CuIn3Se5 in C2221, (021) surface; r2SCAN; surface formation energy 0.40 J/m2
Ca5MnO6 in C2/m, temperature: 300, grain: 20, mass of: Mn, mass: 20.0; Boltzmann equation in r²SCAN+U, with Mn's mass set to 20; mean relative phonon linewidth at room temperature (BTE, r2SCAN+U, one element's mass changed) 2.72 %; four-phonon scattering fraction for heat-carrying phonons at room temperature (BTE, r2SCAN+U, one element's mass changed) 20.2 %; mean free path above which phonons carry half of the heat at room temperature (Boltzmann transport equation, r²SCAN+U, altered mass for one element) 21.6 nm